| Formula | Symmetry | Case | Method | Result |
|---|---|---|---|---|
| Mg4Zn2As2Te3 | P63/mmc | (0001) surface | r2SCAN+rVV10 | surface energy σ 0.72 J/m^2 |
| NiPt3Al4 | R3 | (10-11) surface, no spin | r²SCAN | surface energy σ 1.64 J/m^2 |
| Sn2GeS3 | Pnma | - | r2SCAN+rVV10 | V/N 23.4 Å3/atom |
| tin niobium tungsten oxide Sn4Nb8W5O39 | P4 | - | r²SCAN | density 5.88 g/cm^3; decomposition energy (negative if stable) 26 meV per atom; E_coh per atom 6.31 eV/atom |